Simulation summary

wurtzite GaN (space group No. 186), applied [11-20]–[1-100] shear of +6.75% / r2SCAN meta-GGA / energy relative to the unstrained cell 18.61 meV/atom / shear stress 7.759 GPa